{"compound": "perovskite BaTiO3 with 2 K for Ba and 2 Nb for Ti per 8 formula units", "system": "one quasi-random cell, stress-free, space group Cm, pseudocubic axes a ≤ b ≤ c", "method": "DFT (PBEsol)", "remark": "not checked against measurements; includes local shifts around the defects", "mean polar displacement of Ti along a [Å]": 0.074, "mean polar displacement of Ti along b [Å]": 0.074, "mean polar displacement of Ti along c [Å]": 0.150}
{"compound": "perovskite BaTiO3:La,Ga (1 La_Ba + 1 Ga_Ti per 8 f.u.)", "system": "one quasi-random cell, stress-free, space group R3m, pseudocubic axes a ≤ b ≤ c", "method": "DFT (LDA)", "remark": "not checked against measurements; includes local shifts around the defects", "mean polar displacement of Ti along a [Å]": 0.046, "mean polar displacement of Ti along b [Å]": 0.046, "mean polar displacement of Ti along c [Å]": 0.046}
{"compound": "perovskite CaTiO3:Nd,Al (3 Nd_Ca + 3 Al_Ti per 8 f.u.)", "system": "one quasi-random cell, stress-free, space group P1, pseudocubic axes a ≤ b ≤ c", "method": "DFT (PBEsol)", "remark": "not checked against measurements; the perovskite cell's tilts and polarity may come from its cation order; includes local shifts around the defects", "mean polar displacement of Ti along a [Å]": 0.002, "mean polar displacement of Ti along b [Å]": 0.032, "mean polar displacement of Ti along c [Å]": 0.038}
{"compound": "(Mg, Sb) co-doped rutile TiO2 with 1 Mg and 2 Sb on Ti sites in 16 formula units", "system": "lowest arrangement found, stress-free, space group P1, the ideal rutile cell's axes a ≤ b", "method": "DFT (PBEsol)", "remark": "not checked against measurements; the rutile cell can't hold a distortion that may lower it; functionals disagree on whether it's polar; undoped rutile TiO2 comes out much too soft; includes local shifts around the defects", "mean polar displacement of Ti along a [Å]": 0.003, "mean polar displacement of Ti along b [Å]": 0.054, "mean polar displacement of Ti along c [Å]": 0.000}